Simulation summary

Task: estimate the PET-OMat-S (machine-learned potential) result for pentlandite Co9S8 ([001] axis strained uniaxially by -2%).
Answer: E_strain 2.487 meV/atom and stress along the uniaxial loading direction (positive for tension) -3.103 GPa

Q: What does GW (G0W0 from PBE) give for cubic AlN (F-43m) (at a pressure of 3 GPa)?
A: The calculated VBM–CBM gap is 4.64 eV.
Measurements on AlN (zincblende, F-43m) at ambient pressure find a band gap of 5.34 eV.

Task: estimate the LDA result for Pb2HgSe3 (Immm).
Answer: volume per atom 25.4 Å3/atom

Task: estimate the PBEsol result for Ge9Si (R3m) (-0.5% biaxial strain in the (0001) plane).
Answer: E_strain 0.693 meV/atom and average in-plane normal stress (+ tensile, − compressive) -0.871 GPa

Q: What does PW91 give for HfZrN2 (R-3m) (-0.75% biaxial strain in the (0001) plane)?
A: The D(E) averaged from about 0.2 eV below to about 0.2 eV above EF is 0.312 states/eV per atom, the average electron speed at the Fermi level is 8.409 10⁵ m/s, the E_strain is 1.981 meV/atom and the average in-plane normal stress (+ tensile, − compressive) is -3.607 GPa.

Q: What does HSEsol give for ScGa2AlO6 (R3)?
A: The calculated VBM–CBM gap is 5.35 eV.

Task: estimate the HSE06 result for GaAlAsSb (Pmm2) (with the lattice vectors of GaAlPSb).
Answer: calculated minimum direct energy gap 1.157 eV

Task: estimate the r2SCAN result for Ni3Pt (Pm-3m) (with the lattice vectors of Ni3Fe) (remark: doubtful).
Answer: average electron speed at the Fermi level 3.147 10⁵ m/s

Q: What does PBE give for CsFeS2 (Immm) (-3% biaxial strain in the (001) plane)?
A: The distance from Fe to its farthest first-shell neighbor is 2.212 Å and the ε⊥ (normal to the (001) plane) is 2.529 %.

Q: What does r2SCAN give for KTiH3 (Pm-3m) (with the lattice vectors of KVH3) (remark: doubtful)?
A: The D(E) averaged from about 0.4 eV below to about 0.4 eV above EF is 0.703 states/eV per atom.

Q: What does SevenNet-0 (machine-learned potential) give for InBaH3 (Pm-3m)?
A: The B0 is 32 GPa.

Q: What does LDA (VWN) give for Mo2Co (Fm-3m) (at 6 GPa)?
A: The D(E) averaged from about 0.2 eV below to about 0.2 eV above EF is 1.201 states/eV per atom and the average electron speed at the Fermi level is 3.549 10⁵ m/s.

Task: estimate the PBE result for TiVSi2 (Pmmm).
Answer: D(E) averaged from about 0.2 eV below to about 0.2 eV above EF 0.690 states/eV per atom

Task: estimate the r2SCAN result for BaSrHf2O6 (P4/mmm) (under biaxial strain of +3% in the (001) plane).
Answer: a-axis length 4.258 Å, unit-cell edge length c 8.161 Å, ρ 7.607 g/cc, mean nearest-neighbour distance 2.253 Å, shortest center-to-vertex distance in the O coordination polyhedron 2.017 Å and distance from O to its farthest first-shell neighbor 2.129 Å

Q: What does PBEsol give for PbCaNb2O6 (P4/mmm)?
A: The D(E) averaged from about 0.2 eV below to about 0.2 eV above EF is 0.308 states/eV per atom.

Task: estimate the LDA result for Ba2TiSnO6 (P4/mmm) (under biaxial strain of -0.5% in the (001) plane).
Answer: calculated VBM–CBM gap 1.87 eV

Q: What does PBEsol give for ordered Sn0.75Si0.25 (P3m1)?
A: The D(E) averaged from about 0.2 eV below to about 0.2 eV above EF is 0.103 states/eV per atom.

Task: estimate the rSCAN result for CdMnTe2 (Cm).
Answer: largest atomic spin magnetic moment 4.213 μ_B

Task: estimate the r2SCAN+D3(BJ) result for Pt2Se3Te (P-3m1).
Answer: volume per atom 21.6 Å3/atom

Task: estimate the MACE-MPA-0 (machine-learned potential) result for AuCuO4 (Amm2) (remark: doubtful: it relaxed to a cell whose proportions differ from the given one's by over 8%).
Answer: softest optical mode frequency at q = 0 (negative if unstable) 15.24 cm^-1

Q: What does PET-OMat-S (machine-learned potential) give for Ti (Fm-3m) (+3% biaxial strain in the (110) plane)?
A: The E_strain is 12.05 meV/atom and the average in-plane normal stress (+ tensile, − compressive) is 3.956 GPa.

Task: estimate the LDA result for 4H-Ge.
Answer: B0 68 GPa
Experiment gives Ge (Fd-3m) a bulk modulus of 77.2 GPa (isothermal).

Q: What does r2SCAN give for YCu2Er (Fm-3m)?
A: The volume per atom is 20.3 Å3/atom.

Q: What does PBE give for HfZr3O8 (P1)?
A: The a-axis length is 5.179 Å, the unit-cell edge length b is 5.231 Å, the unit-cell edge length c is 5.365 Å, the ρ is 6.723 g/cc, the mean nearest-neighbour distance is 2.091 Å and the shortest center-to-vertex distance in the Hf coordination polyhedron is 2.047 Å.

Task: estimate the PBEsol result for Ti4VCN4 (Immm) (under biaxial strain of -0.8% in the (001) plane).
Answer: D(E) averaged from about 0.2 eV below to about 0.2 eV above EF 0.436 states/eV per atom, E_strain 2.464 meV/atom and average in-plane normal stress (+ tensile, − compressive) -5.280 GPa

Q: What does PBEsol give for Al4PAs2Sb (Pmm2)?
A: The distance from Al to its farthest first-shell neighbor is 2.612 Å.

Q: What does PBEsol give for MgGaB2C2 (Pmm2)?
A: The formation energy is 0.22 eV/atom.

Task: estimate the PBEsol result for orthorhombic-I HfO2 (with the lattice vectors of TiO2).
Answer: calculated minimum direct energy gap 3.749 eV
Experimentally, unstrained HfO2 (phase not stated) has a smallest direct gap of 5.9 eV.

Task: estimate the MS2 result for CdGeSb2Te5 (P3m1).
Answer: calculated VBM–CBM gap 0.17 eV

Q: What does PET-OMat-S+D3(BJ) (machine-learned potential) give for Rb2PbSnCl6 (P4/mmm)?
A: The formation energy is -1.69 eV/atom.

Q: What does B3LYP give for ordered Hf0.75Zr0.25O2 (P1) (with the lattice vectors of ZrTi3O8)?
A: The calculated VBM–CBM gap is 6.33 eV.

Q: What does PBEsol give for LaScInN3 (Imm2)?
A: The B0 is 104 GPa.